Task: estimate the GLLB-SC result for GeSi3Sn2 (space group I-4m2, no. 119) (ε_biax = +1% in the (001) plane).
Answer: calculated lowest direct bandgap 0.445 eV

Task: estimate the PBE0 result for GaAsS4 (space group I-4).
Answer: calculated lowest direct bandgap 4.035 eV